Calculated properties

According to r2SCAN+rVV10, C8H14Cl2Cu2N4S2 [P21/c] has a Vzz(Cu) of 4.98 ×10²¹ V/m², an electric field gradient asymmetry η at the copper nucleus of 0.72, an absolute value of eQV_zz/h at the copper nucleus of 26.5 MHz, a highest NQR transition frequency for Cu of 14.4 MHz, a Vzz(S) of 17.4 ×10²¹ V/m² and an electric field gradient asymmetry η at the sulfur nucleus of 0.47.